With PBEsol, we obtain for LiRbTeBr$_{4}$Cl$_{2}$ [C2] (in the CsLiTeBr$_{4}$Cl$_{2}$ lattice) a shear modulus (Hill average) of 3.75 GPa, a Young's modulus (Hill average) of 9.78 GPa, a Poisson's ratio (Hill average) of 0.305, a longitudinal speed of sound in a polycrystal of 2.059 km/s and a transverse speed of sound in a polycrystal of 1.090 km/s. With PBEsol, we obtain for BaCaV2O7 [C2] a shear modulus (Hill average) of 21.57 GPa, a Young's modulus (Hill average) of 58.20 GPa, a Poisson's ratio (Hill average) of 0.349, a longitudinal speed of sound in a polycrystal of 5.020 km/s and a transverse speed of sound in a polycrystal of 2.418 km/s.